the hexagonal CrSi₂(0001) surface (8.4 Å thick layer) was studied in r2SCAN meta-GGA (remark: doubtful), where its mean distance to the nearest neighbour equals 2.384 Å, its distance between the film's outermost nuclei equals 6.406 Å and its shortest distance between two atoms equals 2.330 Å.
the Fe₃Co₂Ni(010) surface (space group Cmmm) (11.7 Å thick layer) was studied in r2SCAN+rVV10 (remark: doubtful: it includes the strain energy of another functional's geometry), where its surface energy equals 2.9 J/m².
Within rev-vdW-DF2, W₂MoGe₂Si₄ (space group Fmm2) is found to have a density of states within about 0.2 eV of the Fermi level of 0.123 states/eV per atom.
Within DFT (PBEsol), C_N (site 4 of 4) in ordered W₀.₅Mo₀.₅N (space group P3m1) (1 out of 16) (remark: doubtful: it includes the strain energy of another functional's geometry) is found to have a substitution energy of 1.0 eV.
An atomically thin sheet of WSSe (space group P-3m1) (2 layers thick) was studied in PBE+D3(BJ), where its cleavage energy equals 0.6 J/m².
The (001) surface of cubic Na3SbSe4 (space group I-43m) (18.5 Å film) was studied in DFT (PBE), where its theoretical smallest direct gap equals 1.102 eV.
the Ga₂NP(11-20) surface (space group R3m) (5.3 Å thick layer) was studied in DFT (PBE), where its theoretical smallest direct gap equals 0.829 eV.
Within DFT (PBE), the (110) surface of W6Mo (space group C2/m) (13.0 Å film) is found to have a density of states within about 0.2 eV of the Fermi level of 0.661 states/eV per atom.
the Ru₂CoNi₃Al₆(010) surface (space group Cmmm) (12.5 Å thick layer) was studied in DFT (PBE), where its surface energy equals 1.8 J/m².
the anatase-type ZrO₂(110) surface (7.1 Å thick layer) was studied in DFT (PBEsol), where its ionization energy equals 5.9 eV.
Within DFT (PBEsol), Hᵢ× in VNbO₄ (space group P-42₁m) (24 atoms/cell) is found to have a density of states within about 0.4 eV of the Fermi level of 0.393 states/eV per atom, a spin polarisation near the Fermi level of 59.16 %, a net spin moment of the cell of 8.949 μB and a largest spin moment on one atom of 1.792 μB.
In the lab, MgO (Fm-3m) shows a mean surface energy of 1 J/m² (298 K). Within DFT (PBE), the (11-20) surface of h-MgO (space group P63/mmc) (5.3 Å film) is found to have a surface energy of 1.2 J/m².
Ge_Al in AlBN₂ (space group P3m1) (1 out of 9) was studied in DFT (PBE) (remark: doubtful: it includes the strain energy of another functional's geometry), where its substitution energy equals 5.4 eV.
A neutral N vacancy (site 2 of 4) in SiGe2N4 (space group P21/m) (28-atom cell, from the pure elements) was studied in DFT (PBEsol) (remark: doubtful), where its formation energy equals 4.2 eV.
A neutral N vacancy (site 3 of 5) in Ga4Al2N5P (space group P3m1) (36-atom cell) was studied in r2SCAN meta-GGA, where its mean outward shift of the defect site's first shell of neighbours equals -0.160 Å and its largest shift of a host atom equals 0.512 Å.
Siᵢ× in PtPdSi₂ (space group Pmn2₁) (pure-element reservoirs, 32-atom supercell) was studied in DFT (PBE), where its formation energy equals 3.8 eV.